Computed values

With DFT-r2SCAN, we obtain for Th16Ni15CuN32 (space group I4/m) a bulk modulus B0 of 187 GPa.

With DFT-HSE06, we obtain for In4Se5 (space group Pbcm) a calculated energy band gap of 2.30 eV.

Calculations on NaAlGeO4 (space group Pna21) with DFT-r2SCAN yield a shear modulus μ of 30 GPa and an elastic modulus of 75 GPa.

Calculations on cubic spinel Cr2CdO4 with DFT-r2SCAN yield a mass density of 5.84 g/cm3, a formation energy with respect to competing phases of -32 meV per atom and an E_coh per atom of 4.90 eV per atom. When Cr2CdO4 (Fd-3m) is measured, the density is 5790 kg/m³.

Calculations on ZrTiN2 (space group P63/mmc) with DFT-r2SCAN yield a volume of 10.7 Å³/atom.

With DFT-HSE06, we obtain for VTaRh2O8 (space group Imm2) a calculated Eg^dir of 1.57 eV.

With r2SCAN+rVV10, we obtain for MnGeO4 (space group Pnma) a bulk modulus B0 of 211 GPa.

Calculations on Al2La2B9 (space group I4/mmm) with DFT-PBEsol yield a formation energy per atom of -0.49 eV per atom.

With DFT-r2SCAN, we obtain for CuFe3Sr2As4(113) (space group P42/mcm) a work function φ of 3.80 eV.

With DFT-r2SCAN, we obtain for WIn18N20(120) (space group Pmn21) a surface energy per unit area of 1.38 J m⁻².

With r2SCAN+rVV10, we obtain for NaTeO3 (space group P21/c) a volume of 12.1 Å³/atom.

Calculations on Ni6As5Te3(0001) (space group P-3m1) with DFT-r2SCAN yield a non-dissociative H2S adsorption energy with the r2SCAN functional of -0.09 eV.

With DFT-r2SCAN, we obtain for W3Ru2O12 (space group Cmm2) a volume of 11.5 Å³/atom.

Calculations on PdCaGe3(111) (space group Pm-3n) with DFT-PBEsol yield a surface energy per unit area of 0.79 J m⁻².

Calculations on Rh5Pd3Sn2 (space group R-3m) with DFT-r2SCAN yield a formation energy per atom of -0.26 eV per atom.

With DFT-r2SCAN, we obtain for Ba3Li4Si2N6 (space group C2/m) a formation energy per atom of -0.97 eV per atom.